Q: What does r²SCAN give for Si₃Ge (P-4m2 phase) in which phosphorus substitutes for 0.521% of the silicon (1.9×10²⁰ P atoms per cubic centimeter) (ordered alloy, periodic array of neutral dopants, site beside 4 Si, at the undoped r2SCAN lattice, site symmetry -42m, no spin-orbit coupling) (remark: not checked against measurements; another form is close in energy, and other methods may prefer it)?
A: The valence-band shift ΔEv relative to the undoped crystal, aligned at the host cores is -0.010 eV, the spectral weight PKm(k) of the valence band edge state is 98 %, the P character of the VBM is 0.2 %, the shift of the conduction band minimum on doping, referenced to the host atomic cores is -0.015 eV, the unfolded weight at the conduction band edge Ec is 100 % and the P share of the CB edge is 0.4 %.

Task: estimate the r2SCAN on PBEsol geometries result for In randomly substituted for Ru in ruthenium metal (Ru) (space group P6₃/mmc) (3.1 per 100 lattice sites).
Answer: approx. Ru share of PDOS(EF) 99 % and approx. In share of PDOS(EF) 1 %